Q: What does transition-state theory on HSE06-D3(BJ)//r²SCAN+rVV10 with a CCSD(T) cluster correction give for the reaction H* + H* → H2(g) (recombinative desorption) at facing atoms of two dimer rows (Si-H and Ge-H) on H-passivated Si(001)-(2×1) (2.36 nm² cell) (remark: r2SCAN+rVV10 missed its lab check on barriers; the path was followed in a higher electronic state)?
A: The log₁₀ of the first-order rate constant for barrier crossing at 400 °C, in s⁻¹ is -6.1, the log₁₀ of the first-order rate constant for barrier crossing at 600 °C, in s⁻¹ is -1.6, the log₁₀ of the first-order rate constant for barrier crossing at 800 °C, in s⁻¹ is 1.2 and the log₁₀ of the first-order rate constant for barrier crossing at 1000 °C, in s⁻¹ is 3.1.

Task: estimate the transition-state theory on HSE06-D3(BJ)//r²SCAN+rVV10 result for the reaction O-Hf(C5H5)(NMe2)2* + H2O2 → O-Hf(C5H5)(NMe2)(OOH)* + HNMe2 (co-reactant's ligand exchange; following O-H* + HfCp(NMe2)3 → O-Hf(C5H5)(NMe2)2* + HNMe2; the grafted Hf is bonded to one O of the surface) on hydroxylated (101) surface of α-cristobalite SiO₂, 4.9 OH nm⁻², all single silanols (1.63 nm² cell) (remark: r2SCAN+rVV10 missed its lab check on barriers; a barrierless path may exist).
Answer: log10 of the rate coefficient in s⁻¹ for crossing the barrier out of the adsorbed state at 300 °C 9.1 and log10 of the rate coefficient in s⁻¹ for crossing the barrier out of the adsorbed state at 400 °C 9.5

Task: estimate the transition-state theory on ωB97M-V//r²SCAN+rVV10 result for the reaction Si2H6(g) + H* → Si2H5* + H2(g) (exchange with a surface group; the molecule's Si atom gives one of its own H atoms to the leaving group, and takes the surface's) at a surface Si atom that is rebonded to a step on H/Si(001)-(2×1) with rebonded SB-type steps (4.73 nm² cell) (remark: not checked against measurements).
Answer: log10 of the rate coefficient in s⁻¹ for crossing the barrier out of the adsorbed state at 800 °C 3.3 and log10 of the rate coefficient in s⁻¹ for crossing the barrier out of the adsorbed state at 1000 °C 5.0

Q: What does transition-state theory on RPBE//r²SCAN+rVV10 give for the reaction Bi (second layer) + Si (top layer) → Bi (top layer) + Si (second layer) (direct exchange between the top two layers; the two bonded atoms swap places directly, with no adatom or vacancy to help) on clean Si(001)-2x1 with its in-plane lattice constant changed by −3.0% (2.22 nm² cell) (remark: not checked against measurements)?
A: The log10[k(400 °C)/s⁻¹], starting from an intermediate is 9.3, the log10[k(600 °C)/s⁻¹], starting from an intermediate is 10.2, the log10[k(800 °C)/s⁻¹], starting from an intermediate is 10.7 and the log10[k(1000 °C)/s⁻¹], starting from an intermediate is 11.1.

Q: What does transition-state theory on ωB97M-V//r²SCAN+rVV10 give for the reaction N-SiH(NMe2)2* + N2H4 → N-SiH(NMe2)(NHNH2)* + HNMe2 (co-reactant's ligand exchange; following N-H* + SiH(NMe2)3 → N-SiH(NMe2)2* + HNMe2; the grafted Si is bonded to one NH of the surface) on β-Si₃N₄(0001), surface coverage 6.0 NH₂ nm⁻² and 6.0 NH nm⁻² (1.50 nm² cell) (remark: r2SCAN+rVV10 missed its lab check on barriers; a higher saddle may lie on the way)?
A: The log10 of the rate coefficient in s⁻¹ for crossing the barrier out of the adsorbed state at 300 °C is -2.7 and the log10 of the rate coefficient in s⁻¹ for crossing the barrier out of the adsorbed state at 400 °C is -0.5.

Q: What does transition-state theory on r²SCAN+rVV10 give for the etch step CCl4(g) → CCl2 (on 2 Ni) + 2 Cl (each on 1 Si), where the CCl2 is held only through its Cl, with no bond from its C to the surface (CCl4 breaking its C-Cl bond) on clean Pnma-NiSi(010) (shortest cell edge along b) (1.13 nm² cell) (remark: not checked against measurements; the surface is metastable, as it has a lower form)?
A: The log10 of the unimolecular rate constant in s⁻¹ at 25 °C, adsorbed state to transition state is 10.8, the log10 of the unimolecular rate constant in s⁻¹ at 250 °C, adsorbed state to transition state is 11.6 and the log10 of the unimolecular rate constant in s⁻¹ at 600 °C, adsorbed state to transition state is 12.1.